DFT results

According to HSE06 hybrid DFT, the (010) surface of Mg6S5Se in C2/m (5.5 Å thin film) has a CBM depth below vacuum of 3.6 eV.
At the HSE06 hybrid DFT level, the (10-10) surface of PtHfGe in P-62m (11.6 Å thin film) shows a calculated E_gap of 0.0 eV.
According to r2SCAN meta-GGA, the (11-20) surface of Al2CuNi3Hf2 in P3m1 (8.2 Å thin film) has a vacuum work function of 4.4 eV.
According to HSE06+D3, LaScH2I4 in C2/m has a ρ of 5.273 g/cm3, a ⟨dNN⟩ of 2.602 Å, a unit cell dimension a of 32.21 Å, a lattice parameter b of 4.002 Å, a unit cell dimension c of 6.940 Å and a β angle of the conventional unit cell of 102.4 deg.